Methoxo(methyl)bis(methylcyclopentadienyl)hafnium adsorbed on a-SiO2 with a surface OH coverage of 4.1 per nm² (simulation cell cross-section 1.45 nm²) was studied in r²SCAN+rVV10 (remark: not checked against measurements; one patch of a glass that a learned potential made; the reference surface relaxed to a lower form; the slab has a lower form), where its molecular adsorption energy, E(surface + molecule) − E(surface) − E(molecule) equals -1.55 eV.